Computed values

Within r2SCAN, ScTi4Co5 (space group P4/mmm) is found to have a DOS(EF) of 0.51 per eV per atom.
MnV2Te4 (space group Fd-3m) was studied in r2SCAN+rVV10, where its saturation magnetisation μ_0M_s equals 0.56 T and its spin polarization of the density of states at the Fermi level equals 100 %.
Ti5CuSb3 (space group P63/mcm) was studied in r2SCAN, where its average volume of titanium atoms by Bader partitioning equals 11.7 Å3, its average volume of copper atoms by Bader partitioning equals 16.8 Å3 and its average volume of antimony atoms by Bader partitioning equals 27.3 Å3.
K2MgSn2S6 (space group C2/m) was studied in r2SCAN+rVV10, where its band gap pressure coefficient equals 9.8 meV/GPa, its computed ∂Eg/∂(ln V) equals -0.39 eV, its computed derivative of the smallest direct gap with respect to ln V equals -1.21 eV and its K equals 40.1 GPa.
Within r2SCAN+U, Li2MgMnF6 (space group R3) is found to have an absolute difference between majority- and minority-spin VBM energies of 2.90 eV and a spin splitting between the conduction band edges of 0.61 eV.
Pd6Ag2S (space group Fm-3m) was studied in r2SCAN, where its B0 equals 145 GPa.
Within HSE06, Li2TlPuCl8 (space group Cmmm) is found to have a computed direct band gap of 1.85 eV.
Ti3C2 (space group C2/m) was studied in r2SCAN, where its B0 equals 183 GPa.